{"compound": "TiCdAg2Te4", "space_group": "I-42m, No. 121", "method": "HSE06", "remark": "doubtful", "mean electron effective mass [electron masses]": 0.80}
{"compound": "zirconium monogermanide (ZrGe)", "space_group": "Cmcm, No. 63", "method": "OFR2", "formation energy [eV per atom]": -0.8}